Computed values

When a C atom (bonded to H and 2 C; one of 3 alike) of intact adsorbed pyridine on unpassivated germanium (100) in the p(2×2) tilted-dimer structure (adsorbed at a surface density of 0.78 × 10¹⁴ per cm²) is calculated with PBEsol ΔSCF on r2SCAN+rVV10 geometries (remark: not checked against measurements; less sure, as electrons probably drifted into a level that the hole pulls down), the core-level C 1s binding-energy shift (relative to C bonded to H and 2 C in gaseous pyridine, 1.39 and 1.39 Å from its heavy neighbours) is -0.51 eV.
We ran transition-state theory on rev-vdW-DF2//r2SCAN+rVV10 on tetrakis(ethylmethylamido)hafnium adsorbed on a full inhibitor layer of ethanol (bound by EtOH → C2H5O* + ½ H2; 4.7 per nm²) on bare copper(111) (surface cell area 1.48 nm², p = 10 Pa) (remark: not checked against measurements; with estimated vibrations) and found that its log10 of the equilibrium fractional coverage by the intact molecule, ignoring reactions (250 °C) is -11.4.
When the vacancy–vacancy complex (Vac(Si)–Vac(N)) in sinoite (Si2N2O) (charge 0, spin 1/2, about C1 symmetry, nucleus: Si with 1 O at 1.63 Å and 3 N at 1.72 to 1.73 Å, 1.72 Å from the atom with the most spin, mean of 2 alike) is calculated with DD-PBE0 on HSE06 geometries, the net spin on the atom (in its Voronoi cell) is 0.006 electrons.
When a C atom occupying an Al lattice site (C(Al)) in wurtzite AlN (P6_3mc) (charge -2, spin 1/2, about Cs symmetry, nucleus: Al with 4 N at 1.89 to 1.98 Å and 1 C at 2.13 Å, 2.13 Å from the atom with the most spin, mean of 2 alike) is calculated with PBEsol on HSE06 geometries (remark: this charge is never the stable one; the isotropic part lacks core polarization), the isotropic ²⁷Al hyperfine coupling a is -6.83 MHz and the axial ²⁷Al hyperfine coupling b (A∥ = a + 2b) is 2.19 MHz.
When a vacancy of Si next to interstitial Li in diamond cubic Si (Fd-3m) (net spin 2 μB at charge -1 and 1 μB at charge -2) is calculated with r2SCAN + one-dimensional multiphonon theory with HSE06 coupling (remark: the spin is unsure; one charge would lose its carrier to a band; such values missed their lab check badly, and real capture can be far faster), the direct multiphonon capture cross-section at 300 K (electron capture at charge -1) is 4.8e-18 cm².
We ran DFT-r2SCAN on silicon vacancies in 4H-SiC (4H, Si(k) site, q = +2) (remark: rough, as its electronic state depends on the k-points; a lower structure may have been missed; this charge state may not be the stable one) and found that its distance from the vacant site to C (the 3 nearest C) is 2.09 Å and its distance from the vacant site to C (the 4th nearest C) is 2.14 Å.
We ran HSE06 on r2SCAN geometries on an In atom (bonded to 5 O and 1 H; to 6 O without the defect; 1.87 Å from the defect) at an O vacancy holding one H (charge -1; as H on metal; the missing O was bonded to 2 In and 2 Zn; nearest metals In at 1.3 Å, In at 1.7 Å, In at 2.8 Å, Zn at 3.8 Å and Ga at 3.8 Å) in amorphous 3:1:2 indium-gallium-zinc oxide (remark: such values missed their lab check, which had only other elements; a learned potential made the glass; metals trap two of the electrons, and in HSE06 such forms are almost never as stable as charge +1) and found that its quadrupole coupling C_Q of ¹¹⁵In is 121 MHz.
When gaseous IrH(CO) (name: carbonylhydridoiridium) is calculated with ωB97M-V//ωB97X-D3(BJ), the Ir 6s share of the extra electron's orbital in the relaxed anion is 50 %, the Ir 5d share of the extra electron's orbital in the relaxed anion is 46 % and the root-mean-square radius of the extra electron's orbital in the relaxed anion is 1.6 Å.
We ran binary-encounter-Bethe (BEB) theory on Hartree-Fock orbitals with an ωB97M-V threshold on gaseous WF5(NHMe) (name: pentafluoro(methylamido)tungsten) (remark: not checked against measurements; Hartree-Fock's electronic state may differ from DFT's) and found that its total electron-impact ionization cross section at 12 eV is 0.113 Å², its total electron-impact ionization cross section at 15 eV is 0.382 Å², its total electron-impact ionization cross section at 20 eV is 1.47 Å², its total electron-impact ionization cross section at 30 eV is 5.25 Å², its total electron-impact ionization cross section at 50 eV is 9.50 Å² and its total electron-impact ionization cross section at 70 eV is 11.3 Å².
We ran DD-PBE0 on N occupying the oxygen site in amorphous 4:1:1 In-Ga-Zn oxide (remark: a learned potential made the glass; not checked against measurements, and a related check on crystals missed; a single hole may be bound too weakly) and found that its standard deviation over sites of the transition level (+1/0) is 0.40 eV, its standard deviation over sites of the transition level (0/-1) is 0.38 eV, its standard deviation over sites of the transition level above valence band (+1/0) is 0.43 eV and its standard deviation over sites of the transition level above valence band (0/-1) is 0.35 eV.
When the reaction SiCl3CH3* → SiCl2CH3* + Cl* on Ni(111) is calculated with r2SCAN+rVV10//rev-vdW-DF2 (remark: not checked against measurements), the reaction energy (each species adsorbed separately) is -1.79 eV.
We ran r2SCAN+rVV10 on polar orthorhombic Hf0.5Zr0.5O2 (space group 29) with cation-site Mg at 3.12% and compensating O vacancies on 1.56% of the O sublattice ((001) epitaxial film, +1% biaxial strain, alloy modeled by one Zr16Hf15MgO63 SQS) and found that its effective coordination number of Mg is 5.3, its mean bond length of Mg is 2.102 Å, its effective coordination number of Hf is 6.7, its mean bond length of Hf is 2.134 Å, its effective coordination number of Zr is 6.6 and its mean bond length of Zr is 2.149 Å.
We ran r2SCAN+rVV10 on one Ru atom on free-standing monolayer 1H-MoSe2 with O in place of one Se of the upper face (at its deepest site) and found that its shortest Ru-Se distance is 2.40 Å.
When LiNbO3 (R3c) (LiNbO3-type structure, in tension along [2-1-10], other stresses relaxed) is calculated with DFT-r2SCAN, the transverse strain (along [01-10], at 8.7% tensile strain) is -1.0 %, the transverse strain (along [01-10], at 10% tensile strain) is -1.1 % and the transverse strain (along [01-10], at 12.5% tensile strain) is -1.1 %.
We ran r2SCAN+rVV10 on the reaction Mo(CO)6 → Mo(CO)5* + CO at a full inhibitor layer of benzotriazole (bound by benzotriazole + NH2* → C6H4N3* + NH3; 3.4 per nm²), less one molecule per cell, on a-Si3N4 surface bearing 4.3 NH2 groups and 4.3 NH groups per nm² (1.16 nm² supercell) (remark: one patch of a glass that a learned potential made; the slab has a lower form) and found that its reacting Mo-N distance at the transition state is 2.94 Å and its reacting Mo-C distance at the transition state is 2.83 Å.
When the gas-phase dissociative electron attachment e⁻ + Zn(CF3)2 → Zn(CF3) + CF3⁻ is calculated with ωB97M-V//ωB97X-D3(BJ) (remark: not checked against measurements), the thermochemical threshold energy at 0 K is 1.27 eV.
We ran scalar-relativistic r2SCAN on an isolated pair of neutral Ca and Os atoms (lowest electronic state found, head-on collision, by centre-of-mass energy) (remark: not checked against measurements) and found that its distance of closest approach (at 300 eV) is 0.843 Å, its distance of closest approach (at 1000 eV) is 0.619 Å and its distance of closest approach (at 3000 eV) is 0.4396 Å.
When the gas-phase reaction P(iPr)3 → PH(iPr)2 + propene is calculated with ωB97M-V//PBE0-D3(BJ) (remark: not checked against measurements), the reaction enthalpy at 298 K is 89.8 kJ/mol, the Gibbs energy of reaction at 298 K and 1 bar is 33 kJ/mol, the Gibbs energy of reaction at 500 K and 1 bar is -5 kJ/mol and the Gibbs energy of reaction at 700 K and 1 bar is -43 kJ/mol.
We ran HSE06 on r2SCAN geometries on slip by 1/2[1-10] on the (111) plane in GaP (F-43m) (shuffle set) (remark: not checked against measurements) and found that its unstable stacking fault energy (relaxed only along the normal) is 1580 mJ/m².
When HfCl4/GaN(10-10)-(NH2,H) with one NH2 on every top Ga and one H on every top N (intact molecule, surface coverage 1.01 nm^-2) is calculated with r2SCAN+rVV10, the deformation energy of the surface is 1.11 eV, the deformation energy of the adsorbate is 1.11 eV, the interaction energy of the deformed adsorbate and surface is -4.69 eV, the nonlocal dispersion term of the adsorption energy is -0.52 eV, the zero-point energy change on adsorption is 0.02 eV and the highest harmonic wavenumber of the adsorbate is 350 cm-1.
We ran DFT-HSE06 on Ru on Zn's site in ZnTe (F-43m) and found that its emission width at 300 K (electron capture at charge 0) is 0.25 eV.
We ran DFT-r2SCAN on YZnSn2 (P4/nmm) (r2SCAN-relaxed structure) and found that its product ρλ of resistivity and mean free path (constant mean free path, along a) is 13.0 ×10⁻¹⁶ Ω m², its product ρλ of resistivity and mean free path (constant mean free path, along c) is 23.6 ×10⁻¹⁶ Ω m² and its product ρλ of resistivity and mean free path (constant mean free path, from the conductivity's mean over directions) is 15.3 ×10⁻¹⁶ Ω m².
We ran DFT-r2SCAN on an interstitial Zn impurity in hydrogenated silicon nitride dielectric (amorphous SiN:H, [H] = 20 at.%) (EF at midgap) (remark: not checked against measurements; the glass is a bond-switching model; no lower charge was tried; the guest binds to a flaw of the glass in some cells) and found that its most stable charge state is 0.00 e.
We ran r2SCAN+rVV10 on NO/(2×2)-O/Ir(111) with a quarter monolayer of fcc-site O (intact molecule, surface coverage 0.98 nm^-2) (remark: not checked against measurements) and found that its adsorption energy (negative if bound) is -2.25 eV.